ZnN₆ [C2], Au at the Zn position, 12.5% Au by r2SCAN meta-GGA (remark: doubtful: the cell isn't fully relaxed) -> net spin magnetization integrated over the cell 1 Bohr magnetons, maximum local spin moment 0.380 Bohr magnetons
AgAt (110) surface [F4̄3m], 7.0 Å film by r2SCAN+D3(BJ) -> ionization potential (IP) 5.53 eV
AuCa₆Sb₂ [P6̄2m] by HISS (remark: doubtful: the k-mesh, or the interpolation on it, may be too coarse) -> N(E) within ~0.2 eV of EF 0.138 states/eV per atom
Li12As2BiP [Imm2] by HSE06 hybrid DFT -> calculated E_gap 0.83 eV
Co3Si [P63/mmc], Sb substituting for Co, 1 in 18 by r2SCAN meta-GGA -> N(E) within ~0.4 eV of EF 1.028 states/eV per atom
ordered Zr₀.₇₅Ti₀.₂₅S₂, neutral S-site vacancy (next to 1 Ti and 2 Zr) in a sheet, 36-atom cell by HISS (remark: doubtful) -> ionization potential (IP) 7.17 eV
Na₂RbCsS₂ [P4mm], neutral Na-site vacancy, 48-atom cell, from the pure elements by DFT (PBEsol) -> formation enthalpy 2.72 eV
V₂SiO₅ [I4₁/amd] by TPSSh -> maximum local spin moment 1.860 Bohr magnetons